Calculated properties

crystal & system & functional & remark & adsorbate-induced VL shift vs. the surface before adsorption [eV] \\
\hline
GaN(10-10) surface with every topmost Ga capped by one OH and every topmost N by one H & reacted SiMe3Cl (split into C3H10OSi (with OH from the slab, with no bond to the surface) and Cl (on Ga)), θ = 1.01 nm⁻² & r²SCAN on r²SCAN+rVV10 geometries & other products may be lower & 0.06 \\